Simulation summary

formula & symmetry & method & result \\
\hline
sanguite (potassium trichlorocuprate(II)) & P2$_{1}$/c & r2SCAN+rVV10 & elastic constant C$_{46}$ 0.4 GPa \\
La5Ir2 & C2/c & DFT-r2SCAN & NN La–Ir separation 2.79 Å \\
Hf$_{6}$FeSe$_{2}$ & P-62m & DFT-r2SCAN & calculated band gap 0.00 eV \\
Cu2AsF6 & C2/c & r2SCAN+U+rVV10 & bare plasma frequency ω$_{pl}$ 1.39 eV; rms Fermi velocity ⟨v_F²⟩^(1/2) 2.07 ×10⁵ m/s; λ × ρ$_{0}$ 53.2 ×10⁻¹⁶ Ω m²; smallest principal plasma frequency 0.11 eV; Drude plasma energy (maximum over directions) 2.37 eV; resistivity × MFP along the best axis 18.4 ×10⁻¹⁶ Ω m² \\